CaAl2O4 [P21/m, no. 11], +2.4% uniaxial deformation along [100], cell otherwise fixed; GGA-PBEsol; lowest optical phonon frequency at Γ (imaginary shown as negative): 137.7 1/cm; mean clamped-ion dielectric constant: 3.333; n_avg (long-wavelength limit, mean over directions): 1.826; vs lab value: unstrained CaAl2O4 (P21/c): refractive index 1.643 (at 589 nm)
Hf3ZrSe5Te3 [P3m1]; r²SCAN+rVV10; lowest optical phonon frequency at Γ (imaginary shown as negative): 14.35 1/cm